Within r2SCAN meta-GGA, CoMnGe (space group P63mc) is found to have a formation energy of -0.18 eV per atom.

VTi2Sc2NaN6 (space group P-3m1) was studied in DFT (PBEsol), where its formation energy equals -1.59 eV per atom.

Within r2SCAN+U, VOF (space group P2/m) is found to have a formation energy of -2.78 eV per atom.

AgRuTaO5 (space group P21/c) was studied in r2SCAN meta-GGA, where its formation energy equals -1.80 eV per atom.

AgSbTe3 (space group C2) was studied in r2SCAN+rVV10, where its formation energy equals -0.07 eV per atom.

SnMnS2 (space group C2/c) was studied in r2SCAN+rVV10, where its formation energy equals -0.74 eV per atom.

Within r2SCAN meta-GGA, MoPtMgO6 (space group P-1) is found to have a formation energy of -1.85 eV per atom.

Within r2SCAN meta-GGA, Ag2Pd5Si3 (space group P1) is found to have a formation energy of -0.47 eV per atom.